Simulation summary

tetragonal BaIn₄Ge₂Si (P4/mmm, No. 123), lattice fixed to that of BaMg₄Ge₂Si by GGA-PBEsol → D(E) averaged from about 0.2 eV below to about 0.2 eV above EF 0.530 states/eV per atom
Cu2NiPbO4 (P2/m), on the lattice of Cu2NiSnO4 by vdW-DF-cx → D(E) averaged from about 0.2 eV below to about 0.2 eV above EF 0.152 states/eV per atom, near-EF spin polarization 78.35 %, maximum local spin moment 1.447 Bohr magnetons
tetragonal LaLiBi₂ (P4/nmm, No. 129), lattice fixed to that of LaPdBi₂ by GGA-PBEsol → D(E) averaged from about 0.2 eV below to about 0.2 eV above EF 0.281 states/eV per atom
tetragonal LaZn₄Ag₂ (I4/mmm, No. 139) by vdW-DF-C09 → D(E) averaged from about 0.2 eV below to about 0.2 eV above EF 0.280 states/eV per atom
orthorhombic NbV₅ (Cmmm, No. 65) by r²SCAN → D(E) averaged from about 0.2 eV below to about 0.2 eV above EF 1.592 states/eV per atom, direction-averaged Drude plasma frequency 6.443 eV, product of resistivity and electron mean free path, averaged over directions 4.785 10⁻¹⁶ Ω m²
tetragonal CdPbS₂ (P4/mmm, No. 123) by optB88-vdW → D(E) averaged from about 0.2 eV below to about 0.2 eV above EF 0.142 states/eV per atom
La2Sc3P4As (Imm2), +2.4% biaxial strain in the (010) plane by HSE06 → D(E) averaged from about 0.2 eV below to about 0.2 eV above EF 0.048 states/eV per atom, energy relative to the unstrained structure 15.72 meV/atom, average of the two in-plane principal stresses (tension taken as positive) 4.357 GPa
tetragonal CdPt₅As (P4/mmm, No. 123) by optB86b-vdW → D(E) averaged from about 0.2 eV below to about 0.2 eV above EF 0.463 states/eV per atom